| Compound | Space group | System | Method | Anisotropic Eliashberg Tc with the r2SCAN functional (incl. SOC correction, if any) [K] |
|---|---|---|---|---|
| ZrTi3N3 | Cm, #8 | spin-orbit: if heavy | anisotropic Eliashberg theory in r²SCAN | 1.8 |
| Sc4CON2 | P4/mmm, #123 | spin-orbit: if heavy | anisotropic Eliashberg theory in r²SCAN | 0.7 |